Computed values

Calculations on the reaction HfCp(NMe2)3 → Hf(NMe2)3* + C5H5* (HfCp(NMe2)3 = (cyclopentadienyl)tris(dimethylamido)hafnium) on clean (111) facet of Cu (0.88 nm² surface unit cell) with r2SCAN+rVV10 (remark: crowded by its periodic images) yield a Hf-C interatomic distance at the TS geometry (min. of 5 bonds broken in the reaction) of 2.64 Å, a longest hafnium–carbon distance in the transition state among the 5 such bonds broken in the reaction of 3.20 Å and a lower bound on the imaginary frequency along the reaction coordinate at the transition state of 64 1/cm.